PBEsol + Landauer transport predicts that Al at the Σ7 (21-30)[0001] symmetric tilt grain boundary in hcp Ru (substituting for Ru, 3.28 solute atoms per nm²) (remark: the same calculation in r2SCAN missed its lab check on pure metals' clean boundaries; may not be converged) has a solute-induced increase in specific grain boundary resistance of 0.186 fΩ m², a RA of 0.766 fΩ m², a mean probability of electron backscattering at the interface of 52.7 % and a Landauer conductance divided by cross-sectional area of 0.6887 ×10¹⁵ S/m².
r²SCAN-D4/SMD//B3LYP-D4 with 12 explicit outer waters predicts that the aqueous acid–base equilibrium [MoO(OH)3(H2O)] ⇌ H⁺ + [MoO(OH)4]⁻ (remark: the same calculation in ωB97M-V/SMD missed its lab check; the method's mean absolute error on like measurements is 2.6 log units) has an acidity constant pK_a at 25 °C of 2.8.
PW6B95-D3(BJ)//ωB97X-D3(BJ) predicts that the vapor-phase ligand metathesis of IrF6 with Zn(C2H5)2 giving Ir(C2H5)F5 and Zn(C2H5)F (remark: not checked against measurements; one step's saddle wasn't found in DFT; strong spin-orbit coupling is left out) has a transition-state enthalpy at 298 K (relative to the separated reactants, quartet path, step 2 of 2) of -131.1 kJ/mol.
rev-vdW-DF2 on r²SCAN+rVV10 geometries gives single Ti atom on Se-deficient freestanding monolayer 1T-PtSe2, one Se atom removed from the top surface (remark: the same calculation in r2SCAN+rVV10 missed its lab check; a lower state that displaces an atom of the sheet isn't counted) a binding energy at the most stable site, relative to the free atom (positive = bound) of 6.36 eV.